First-principles data

We ran DFT (PBEsol) on CoIrPt2CuAl5 [Pm, no. 6] and found that its DOS within ~0.2 eV of E_F is 0.333 states/eV per atom, its degree of spin polarisation around E_F is -3.48 % and its maximum spin magnetic moment on a single atom is 0.409 Bohr magnetons.

We ran DFT (PBE) on TaNbAsP [Imm2, no. 44] (ε_biax = -0.75% in the (001) plane) (remark: doubtful: the average over energy may be far from the value at the Fermi level itself, and can even change the other way) and found that its DOS within ~0.2 eV of E_F is 0.167 states/eV per atom.

We ran DFT-LDA on NbMoS4 [P-6m2, no. 187] (under uniaxial strain of +1% in the [11-20] direction, other dimensions fixed) and found that its DOS within ~0.2 eV of E_F is 0.439 states/eV per atom.

We ran DFT (PBE) on KIn2CP [P4mm, no. 99] (remark: doubtful) and found that its DOS within ~0.2 eV of E_F is 0.169 states/eV per atom.

We ran DFT-LDA on MoReC2Se2 [P2/m] and found that its DOS within ~0.2 eV of E_F is 0.380 states/eV per atom.

When Ag2NiAl [P3m1, no. 156] (under 2.5 GPa pressure) is calculated with DFT (r2SCAN), the DOS within ~0.2 eV of E_F is 0.469 states/eV per atom.

We ran DFT (r2SCAN) on NaBiRu2O6 [P4/mmm] and found that its DOS within ~0.2 eV of E_F is 0.469 states/eV per atom.

When VNbO4 [Cmmm, no. 65] (+3% biaxial strain in (010), no Poisson relaxation) is calculated with DFT (PBEsol), the DOS within ~0.2 eV of E_F is 0.601 states/eV per atom, the degree of spin polarisation around E_F is 86.43 %, the maximum spin magnetic moment on a single atom is 1.320 Bohr magnetons, the E(ε) − E(0) is 33.09 meV atom⁻¹ and the ⟨σ_∥⟩ (tension positive) is 15.55 GPa.

When ZrTe2 [P-3m1, no. 164] is calculated with optB88-vdW, the DOS within ~0.2 eV of E_F is 0.283 states/eV per atom and the ⟨v_F⟩ is 4.379 10⁵ m/s.

When Mo2RuCu [P4mm, no. 99] (at the lattice parameters of Ti2RuCu) is calculated with DFT (PBE), the DOS within ~0.2 eV of E_F is 1.043 states/eV per atom and the ⟨v_F⟩ is 2.516 10⁵ m/s.

We ran WC on HfWNi2 [Pmmm] and found that its DOS within ~0.2 eV of E_F is 0.962 states/eV per atom and its ⟨v_F⟩ is 3.625 10⁵ m/s.

When La2MnFeO6 [R-3, no. 148] (+2% [0001] uniaxial strain) is calculated with DFT (PBE) (remark: not the ground state), the DOS within ~0.2 eV of E_F is 0.279 states/eV per atom, the degree of spin polarisation around E_F is -99.94 % and the maximum spin magnetic moment on a single atom is 3.552 Bohr magnetons.

When TiReSe4 [P-6m2, no. 187] (under 1 GPa pressure) is calculated with DFT-LDA, the DOS within ~0.2 eV of E_F is 0.770 states/eV per atom and the maximum spin magnetic moment on a single atom is 0.000 Bohr magnetons.

When VMoCl4 [P2/m] is calculated with rev-vdW-DF2, the DOS within ~0.2 eV of E_F is 0.388 states/eV per atom, the degree of spin polarisation around E_F is 54.40 % and the maximum spin magnetic moment on a single atom is 1.978 Bohr magnetons.

When Ti4Cu5Ni [P4/mmm, no. 123] is calculated with optB88-vdW, the DOS within ~0.2 eV of E_F is 1.041 states/eV per atom and the degree of spin polarisation around E_F is 3.79 %.

We ran WC on Ta3W2Al5 [P4/mmm, no. 123] and found that its DOS within ~0.2 eV of E_F is 0.570 states/eV per atom.

We ran DFT (PBE) on FeNi [Pm-3m, no. 221] and found that its DOS within ~0.2 eV of E_F is 1.572 states/eV per atom, its degree of spin polarisation around E_F is -81.53 %, its maximum spin magnetic moment on a single atom is 2.791 Bohr magnetons and its total energy with respect to the CuPt structure type is 76.69 meV atom⁻¹. As measured, Fe0.5Ni0.5 (alloy, Fm-3m) has an ordered moment of 2.54 μB (single crystal, for Fe, 300 K, disordered, neutron scattering).

When rock-salt ZrN [Fm-3m] is calculated with PW91, the DOS within ~0.2 eV of E_F is 0.329 states/eV per atom and the ⟨v_F⟩ is 10.28 10⁵ m/s.

When BaLi2 [P6/mmm, no. 191] is calculated with DFT (PBEsol), the DOS within ~0.2 eV of E_F is 0.748 states/eV per atom and the ⟨v_F⟩ is 4.309 10⁵ m/s.

We ran DFT (PBEsol) on CdGePAs [R3m, no. 160] and found that its DOS within ~0.2 eV of E_F is 0.198 states/eV per atom.

When NiAs-type PtSb is calculated with DFT (r2SCAN), the DOS within ~0.2 eV of E_F is 0.447 states/eV per atom and the ⟨v_F⟩ is 7.766 10⁵ m/s.

When Cr4TiVC4 [C2/m, no. 12] is calculated with DFT (r2SCAN), the DOS within ~0.2 eV of E_F is 0.875 states/eV per atom.

We ran DFT (PBEsol) on ZnWO3 [R-3c, no. 167] (+1.5% [11-20] uniaxial strain) and found that its DOS within ~0.2 eV of E_F is 0.403 states/eV per atom, its E(ε) − E(0) is 1.770 meV atom⁻¹ and its stress along the uniaxial loading direction (positive for tension) is 3.846 GPa.

We ran DFT-LDA on LuNi2Si2 [I4/mmm, no. 139] (ε_biax = -3% in the (001) plane) and found that its DOS within ~0.2 eV of E_F is 0.708 states/eV per atom.

When RhCo4Ni [P3m1, no. 156] (under 2 GPa pressure) is calculated with DFT (PBE), the DOS within ~0.2 eV of E_F is 1.195 states/eV per atom, the degree of spin polarisation around E_F is -49.36 % and the maximum spin magnetic moment on a single atom is 1.714 Bohr magnetons.

When Li2Cu2WS4 [I-42m, no. 121] is calculated with DFT-LDA, the DOS within ~0.2 eV of E_F is 0.799 states/eV per atom.

When MoSSe [P3m1, no. 156] (at the lattice parameters of HfSSe) is calculated with r²SCAN+rVV10 (remark: doubtful), the DOS within ~0.2 eV of E_F is 0.606 states/eV per atom.

When NaPt3B [P6/mmm, no. 191] is calculated with WC, the DOS within ~0.2 eV of E_F is 0.300 states/eV per atom.

When IrPtGeSi [P2_1/m, no. 11] is calculated with DFT (PBEsol), the DOS within ~0.2 eV of E_F is 0.153 states/eV per atom.

We ran DFT (r2SCAN) on Hf2Nb2CrN5 [I4/mmm, no. 139] (ε_biax = +1.2% in the (001) plane) and found that its DOS within ~0.2 eV of E_F is 0.414 states/eV per atom, its degree of spin polarisation around E_F is 10.24 % and its maximum spin magnetic moment on a single atom is 3.020 Bohr magnetons.

When SnGe6Si [Cm] is calculated with GFN1-xTB (tight binding), the DOS within ~0.2 eV of E_F is 0.060 states/eV per atom.

When Hf2Nb3N5 [R-3m, no. 166] (under 10 GPa pressure) is calculated with DFT (PBE), the DOS within ~0.2 eV of E_F is 0.386 states/eV per atom.